DFT-PBEsol predicts that a substitutional In impurity in bct Sn in I4/mmm (1 in 32) has a ΔE_sub of 0.1 eV.